Simulation summary

AsGa, Si_As-Va_As, charge +1, spin 1/2, about Cs symmetry, nucleus: As with 4 Ga at 2.45 to 2.48 Å, 2.45 Å from the atom with the most spin by DFT-HSE06 (remark: this charge is never the stable one; the isotropic part lacks core polarization; in a test radical the isotropic part was over 25% off the all-electron value) → Fermi contact hyperfine constant of ⁷⁵As 34.6 MHz, axial hyperfine interaction parameter b for ⁷⁵As (where A∥ = a + 2b) 12.5 MHz